Simulation summary

DFT-r2SCAN predicts that RbHfF5 in Cmce, #64 has a second-order elastic constant C44 of 68.6 GPa, a second-order elastic constant C55 of 0.0 GPa and a second-order elastic constant C66 of -0.1 GPa.